{"compound": "RbNaGeAs2", "space_group": "Ima2", "system": "on the lattice of KNaGeAs2", "method": "HSE06@PBE", "calculated lowest direct band-gap energy E_dir [eV]": 1.453}
{"compound": "NaBiS2", "space_group": "R-3m, rhombohedral", "system": "(0001) plane strained biaxially by +1.6%, remaining dimensions unchanged", "method": "PBEsol", "lowest ω_opt(Γ) (< 0 if imaginary) [cm⁻¹]": 83.09, "average high-frequency dielectric constant": 8.659, "isotropically averaged refractive index n(λ → ∞)": 2.943}